DFT results

nickel iron germanide Ni2FeGe (P21/m) by DFT (r2SCAN) → DOS at E_F 0.61 per eV per atom